We ran PBEsol on r2SCAN geometries on vacancy-mediated hafnium diffusion in divanadium nitride in P-31m (on V's site, paired with a vacancy of V) (remark: the same calculation in r2SCAN missed its lab check) and found that its activation energy of diffusion at a fixed vacancy concentration is 2.45 eV. We ran r2SCAN on HSE06 geometries on V_As-Mg_Ga in zincblende gallium monoarsenide in F-43m (charge +1, spin 1/2, about C3v symmetry, nucleus: Ga with 4 As at 2.45 to 2.46 Å, 7.8 Å from the atom with the most spin, mean of 6 alike) (remark: this charge is never the stable one; not fully relaxed) and found that its net spin on the atom (in its Voronoi cell) is 0.002 electrons.